* Lu3Sb4Sc in No. 221, -3% uniaxial strain along [111]: rMS-RPBEl uniaxial stress σ (positive in tension) -1.325 GPa
* Rb3ReO4 in Imm2, +2.4% uniaxial strain along [001], other dimensions held: AM05 uniaxial stress σ (positive in tension) 0.571 GPa